With r2SCAN+D4, we obtain for rhombohedral In3GaO6 in R3, #146 (remark: doubtful: it includes the strain energy of another functional's geometry) an excess enthalpy over a mechanical mixture of R-3c Ga2O3 and R-3c In2O3 of 22.48 meV per atom.